Compound	Symmetry	Case	Theory	Remark	Result
YPdSi	Pmmn	r2SCAN structure, axes a < c < b	LAK + Boltzmann transport with a constant mean free path	the same calculation in r2SCAN missed its lab check; a component's sign depends on the scattering that is assumed; so anisotropic that a polycrystal's value can lie far from the mean	ordinary R_H at 295 K (H ∥ a, low-field limit, negative if electron-like) -0.212 ×10⁻¹⁰ m³/C; ordinary Hall effect (OHE) coefficient in a weak b-axis magnetic field at 295 K (negative for electrons) 8.71 ×10⁻¹⁰ m³/C; R_H (ordinary, B → 0, B ∥ c, T = 295 K, negative if electron-like) 3.97 ×10⁻¹⁰ m³/C; directional mean of the ordinary Hall coefficient for ω_cτ ≪ 1 at 295 K (R_H < 0 for electrons) 4.15 ×10⁻¹⁰ m³/C
the aqueous cleavage of the Ge-Si bond of GeH3-SiH3 (a cluster model of SiGe) by water	-	3 further explicit waters, in pure water, direct path with no adduct	ωB97M-V/C-PCM//B3LYP-D4	this method missed its lab check; the change with temperature is unreliable; ωB97M-V's barriers for Ge and SiGe are far above those from measured etch rates	log₁₀(k_TST/s⁻¹) per bond (pure H₂O, 80 °C) -19.3; log₁₀(k_TST/s⁻¹) per bond (pure H₂O, 160 °C) -14.6
HfO2	Pca21	N on O's site, charge +2, spin 1/2, on the O site with 3 Hf at a mean 2.10 Å, about C1 symmetry, nucleus: Hf with 6 O at 2.05 to 2.20 Å and 1 N at 2.20 Å, 2.2 Å from the atom with the most spin	PBEsol on HSE06 geometries	the electron may be partly the host's own; the isotropic part lacks core polarization	isotropic hyperfine coupling constant of ¹⁷⁷Hf -11.5 MHz; ¹⁷⁷Hf anisotropic hyperfine parameter b (A∥ = a + 2b) -0.12 MHz
an isolated pair of neutral F and Sr atoms	-	lowest electronic state found, relative to the separate atoms	scalar-relativistic r2SCAN	not checked against measurements	interaction potential at an internuclear distance of 0.15 Å 11265.7 eV; interaction potential at an internuclear distance of 0.2 Å 6607.2 eV; interaction potential at an internuclear distance of 0.25 Å 4191.8 eV; interaction potential at an internuclear distance of 0.3 Å 2755.3 eV; interaction potential at an internuclear distance of 0.35 Å 1876.2 eV; interaction potential at an internuclear distance of 0.4 Å 1322.0 eV
amorphous In-Ga oxide (In:Ga = 1:5)	-	Ga atom (neighbours O at 1.91, 1.92, 2.02, 2.09 and 2.25 Å; H at 1.66 Å; nearest metal Ga at 3.02 Å; 1.66 Å from the defect) at interstitial H (charge -1; as H on metal; nearest metals Ga at 1.7 Å, In at 2.3 Å, Ga at 2.5 Å, In at 2.8 Å and In at 3.1 Å)	r²SCAN	not checked against measurements; a learned potential made the glass; usually not the lowest form at this charge; without the cell's charged background, about 0.2 eV higher per unit of positive charge; with the core hole its sign may differ	initial-state ΔBE(Ga 1s) vs. the Ga mean in the defect-free film -0.32 eV; initial-state ΔBE(Ga 1s) vs. the same atom without the defect -0.46 eV
amorphous phase of InGaZnO4 (270 K/ps quench)	-	Zn atom (bonded to 5 O; 3.86 Å from the defect) at an O vacancy (charge +2; the missing O was bonded to 2 In and 1 Zn; nearest metals Zn at 2.0 Å, In at 2.0 Å, In at 2.6 Å, Ga at 3.1 Å and Ga at 3.2 Å)	HSE06 on r2SCAN geometries	such values missed their lab check; a learned potential made the glass	⁶⁷Zn C_Q 31.0 MHz
a-InGaZnO (In:Ga:Zn = 1:3:6)	-	O atom (bonded to 1 In and 3 Zn; 3.28 Å from the defect) at an O vacancy holding one H (charge +1; as H on metal; the missing O was bonded to 2 Ga and 1 Zn; nearest metals Ga at 1.8 Å, Zn at 2.3 Å, Ga at 2.3 Å, Zn at 3.1 Å and Ga at 3.1 Å)	r²SCAN	such values missed their lab check; a learned potential made the glass	¹⁷O quadrupole coupling constant (C_Q) 1.94 MHz; EFG asymmetry parameter η 0.58
BPSG (Si28B6P4O75 model, Si:B:P = 14:3:2)	-	reaction P-O + HF → P-F + H-O of one molecule with one P-O bond, at one 1.57 Å bond picked for a low transition state and for a low product, with the attacked P bonded to 4 O, and the leaving O to 1 P and 1 Si at an angle of 151° to the bond	PBE0-D3(BJ) on r2SCAN+rVV10 geometries	the same calculation in r2SCAN+rVV10 missed its lab check on reaction energies; the glass is a bond-switching model	energy of reaction from the separated gas molecule and glass, negative when energetically favored -0.59 eV
Wulff shape of monoclinic (P21/c) ZrO2	-	bare, built from the faces (-101), (-111), (001), (010), (011), (100), (101), (110), (111)	r2SCAN+rVV10	not checked against measurements	area share of the (-111) faces 45 %; area share of the (111) faces 32 %; area share of the (001) faces 7 %; area share of the (100) faces 3 %; area share of the (010) faces 8 %; area share of the (-101) faces 2 %
gaseous RuH2F⁺	-	quintet, rearranged, cation of: fluorodihydridoruthenium	ωB97X-D3(BJ)	-	zero-point vibrational energy (ZPVE) 0.405 eV
reaction MoO2Cl2(g) + H2(g) → Mo(s) + O2(g) + 2 HCl(g)	-	-	r2SCAN+rVV10//rev-vdW-DF2	this method missed its lab check, putting depositions too far uphill	ΔE_rxn (electronic) 5.29 eV; Gibbs free energy of reaction at 200 °C and 1 bar partial pressure of each gas 4.63 eV; Gibbs free energy of reaction at 300 °C and 1 bar partial pressure of each gas 4.50 eV; Gibbs free energy of reaction at 400 °C and 1 bar partial pressure of each gas 4.36 eV
As substituting for Si at the coincidence interface of C54 TiSi2(001) with bcc Ta(110)	-	one solute atom per 1.18 nm², matched at 6:15 surface cells, rotated by 10.7°, Ta strained by 1.6% and 0.2%, with a the shortest axis and c the longest	GGA-PBEsol	the same calculation in r2SCAN missed its lab check; an idealized interface, with no sites tried inside the Ta; the conductor would break within itself first	change in Griffith work of interfacial separation per solute atom (Rice-Wang, negative if embrittling), solute on the TiSi2 fracture surface -0.53 eV
the reaction IrF2* → IrF* + F* on Ir(211)	-	-	harmonic transition-state theory on RPBE//rev-vdW-DF2	no saddle was found on the path	log10 of the forward rate constant in s⁻¹ at 200 °C 13.0; log10 of the forward rate constant in s⁻¹ at 300 °C 13.1; log10 of the forward rate constant in s⁻¹ at 400 °C 13.1; base-10 logarithm of the per-site reverse rate constant in s⁻¹ at 300 °C and unit coverages 5.0
HfPtGa	P-62c	r2SCAN structure	LAK + Boltzmann transport with a constant mean free path	the same calculation in r2SCAN missed its lab check; a component's sign depends on the scattering that is assumed; so anisotropic that a polycrystal's value can lie far from the mean	ordinary R_H at 295 K (H ∥ a, low-field limit, negative if electron-like) -2.40 ×10⁻¹⁰ m³/C; R_H (ordinary, B → 0, B ∥ c, T = 295 K, negative if electron-like) -8.38 ×10⁻¹⁰ m³/C; directional mean of the ordinary Hall coefficient for ω_cτ ≪ 1 at 295 K (R_H < 0 for electrons) -4.39 ×10⁻¹⁰ m³/C
low quartz (SiO2)	-	(B_Si–Cu_i) defect complex, charge -1, spin 1/2, about C2 symmetry, nucleus: O with 2 Si at 1.60 to 1.71 Å, 2.57 Å from the atom with the most spin, mean of 2 alike	DD-PBE0 on HSE06 geometries	this charge is never the stable one	¹⁷O isotropic hyperfine coupling constant -127 MHz; anisotropic ¹⁷O hyperfine coupling constant b (A∥ = a + 2b) -24.2 MHz; eQV_zz/h at the ¹⁷O nucleus -4.65 MHz; N↑ − N↓ in the atom's Voronoi cell 0.151 electrons
C at the Σ11 (332)[1-10] symmetric tilt grain boundary in fcc Cu	-	interstitial, 0.83 solute atoms per nm²	r²SCAN	-	d_min(C-Cu) 2.05 Å; C solute Bader net charge -1.03 e; change in grain boundary normal expansion with respect to the clean boundary 0.03 Å
polar orthorhombic ZrO2 (space group 29) with a cation-site Ce fraction of 12.5%	-	(001) film at 0% biaxial strain, one quasi-random Zr28Ce4O64 cell, single domain, axis 1 the long one and 3 along the polarization as counted from fluorite	GGA-PBEsol	not checked against measurements	piezoelectric modulus d33,f of a laterally clamped film along the surface normal -4.63 pm/V
Co segregated to the coincidence interface between Ru(0001) and N-terminated wurtzite AlN(000-1)	-	one solute atom per 0.76 nm², matched at 4:3 surface cells, rotated by 30°, AlN strained by 0.5% and 0.5%	r²SCAN	this method missed its lab check; an idealized interface, with no sites tried inside the AlN; includes a transfer of charge that parted faces wouldn't have	change in Griffith work of interfacial separation per solute atom (Rice-Wang, negative if embrittling), solute on the AlN fracture surface -1.06 eV; solute effect on work of separation, ΔW_sep per unit area, solute on the AlN cleavage surface -0.22 J m-2
corundum (Al2O3)	-	Cl_O center, charge +1, no free-carrier scattering, averaged over directions	PBEsol (partly with r2SCAN force constants) + T-matrix and Boltzmann transport	the same calculation in r2SCAN missed its lab check on dopants that give free carriers; the defect's scattering is probably a little low	lattice thermal conductivity κ_L (300 K, 1e17 defects/cm³) 36.5 W m⁻¹ K⁻¹; lattice thermal conductivity at 300 K for a defect concentration of 1 × 10¹⁸ cm⁻³ 36.4 W m⁻¹ K⁻¹; lattice thermal conductivity (LTC) with 1 × 10^19 defects/cm^3 at T = 300 K 35.8 W m⁻¹ K⁻¹; 300 K lattice thermal conductivity at a defect density of 1E20 cm-3 31.4 W m⁻¹ K⁻¹; lattice thermal conductivity (LTC) with 1 × 10^21 defects/cm^3 at T = 300 K 19.7 W m⁻¹ K⁻¹
a-InGaZnO (In:Ga:Zn = 5:1:6)	-	In atom (bonded to 4 O at 2.04 to 2.12 Å), defect-free, quenched sample 4	HSE06 on r2SCAN geometries	such values missed their lab check, which had only other elements; a learned potential made the glass; the sign means little, as η is near 1	¹¹⁵In C_Q -249 MHz
H-terminated Si(100)-(2×1), one H per dimer atom, after substituting Br for 3.4 H per nm²	-	removal of one surface atom as SiBr(g), 1.18 nm² cell	HSE06//r2SCAN+rVV10	not checked against measurements; an upper bound	energy required for removal at the least strongly held site found, any ligands being taken from the surface 6.17 eV
a-InGaZnO (In:Ga:Zn = 3:1:1)	-	O atom (bonded to 3 In and 1 Zn; 3.32 Å from the defect) at an O vacancy (charge +2; the missing O was bonded to 3 In and 1 Ga; nearest metals Ga at 2.1 Å, In at 2.5 Å, In at 2.5 Å, In at 2.7 Å and In at 3.3 Å)	LAK on r2SCAN geometries	such values missed their lab check; a learned potential made the glass	¹⁷O quadrupole coupling constant (C_Q) 2.52 MHz
adsorbed C2H2 on bare Ru(0001)	-	coverage 0.99 per nm², intact	rev-vdW-DF2	-	shortest bond length between an C atom of the adsorbate and an Ru atom of the surface 2.15 Å
Ag	Fm-3m	S_Ag center	LAK + defect scattering theory	-	residual resistivity increase per at.% of defects, dilute limit 8.45 μΩ cm per at.%
Si36N22C28H54 model of a-SiCN:H at 39 at% H	-	reaction Si-H + HF → Si-F + H2 of one molecule with one Si-H bond, at one 1.5 Å bond picked as typical, with the attacked Si bonded to 1 H, 1 N and 2 C, and the leaving H to 1 Si	rev-vdW-DF2 on r2SCAN+rVV10 geometries	barely checked against measurements; the glass is a bond-switching model; probably about 0.2 eV too low, to judge by coupled cluster on molecules	relative TS energy ΔE_TS (w.r.t. the gas-phase reactant and guest-free glass) 1.01 eV; energy barrier relative to the most stable pre-reaction complex at the bond 1.33 eV
a-Si3N4 slab terminated by NH2 (4.3 nm⁻²) and NH (4.3 nm⁻²)	-	reaction N-H* + SiH3(NSi2H6) → N-SiH3* + disilazane, 1.16 nm² cell	rev-vdW-DF2//r2SCAN+rVV10	r2SCAN+rVV10 missed its lab check on barriers; its edge-sharing tetrahedra may be unusually reactive; one patch of a glass that a learned potential made; the slab has a lower form	reaction barrier from the adsorbed state 0.99 eV; energy of the transition state with respect to the separated reactants 0.35 eV
aqueous cleavage of the Si-O bond of Si(OH)-O at a bridgehead of the cage Si(OSiH2O)3SiH (a cluster model of SiO2) by HF	-	3 further explicit waters, etchant at 1 mol/L, associative path	ωB97M-V/C-PCM//B3LYP-D4	this method missed its lab check	Gibbs energy change ΔG for forming the prereaction complex from the separated reactants at 25 °C 29.4 kJ/mol; G(TS1) − G(separated reactants) for Si–F bond formation with H transfer at 25 °C 67.0 kJ/mol; ΔG(INT) vs. separated reactants (adduct, 25 °C) 57.9 kJ/mol; Gibbs energy ΔG of the post-reactive complex relative to the reactants at infinite separation (25 °C) 4.0 kJ/mol
bare Co(0001)	-	ordered monolayer of the carboxylic acid C9H18O2 (R-COOH → RCOO* + ½ H2, R = octyl), 5.44 molecules per nm², 2 per cell	r2SCAN+rVV10 on rev-vdW-DF2 geometries	this kind of calculation missed its lab check; such changes were mostly too negative	work function change upon coating -1.63 eV
the aqueous conversion of [In(C2H7NO)(OH)(H2O)3]²⁺ (distorted octahedral, singlet, ligand bound by 1 alcohol OH and 1 amine N, protonated at coordinated alcohol O) to [In(C2H8NO)(OH)2(H2O)3]²⁺ (octahedral, singlet, ligand bound by 1 alcohol OH, protonated at amine N and coordinated alcohol O)	-	balanced by liquid water; ligand, in any protonation state: ethanolamine	LC-ωPBE-D3(BJ)/SMD//B3LYP-D4 with no outer waters	not checked against measurements	standard ΔG at 25 °C 14.1 kJ/mol
surface reaction Al(C2H5)F2_ads → Al(C2H5)F_ads + F_ads on CoAl(110), Al/Co termination	-	-	r2SCAN+rVV10//rev-vdW-DF2	this method puts whole depositions too far uphill; the slab's lower magnetic state isn't used	ΔE_rxn (species adsorbed separately) 0.47 eV
Zr–Xe pair (neutral atoms, isolated)	-	lowest electronic state found, positive if the Xe end is positive	scalar-relativistic r2SCAN	-	permanent dipole moment (PDM) at R = 2.4 Å 1.43 D; permanent dipole moment (PDM) at R = 2.6 Å 1.71 D; permanent dipole moment (PDM) at R = 2.8 Å 1.79 D; permanent dipole moment (PDM) at R = 3 Å 1.69 D; permanent dipole moment (PDM) at R = 3.25 Å 1.40 D
silicon oxycarbide (amorphous, 9 at% C, 0 at% H, model formula Si42C10O64)	-	one Xe atom	r2SCAN+rVV10	not checked against measurements; the glass is a bond-switching model; in some cells the top is approximate, as no saddle converged	median permeation activation energy E_P (5 cells, maximum along the most favorable pathway through the glass, measured from the free gas) 2.05 eV; ZPE-corrected permeation barrier (highest point on the lowest-barrier path through the glass, relative to the free gas, median of 5 cells) 2.07 eV; activation energy for diffusion, from the most stable site to the top of the easiest path through the glass (median of 5 cells) 2.47 eV; E_top − E_site for diffusion, ZPE included (highest point of the easiest path through the glass above the lowest-energy site, 5-cell median) 2.48 eV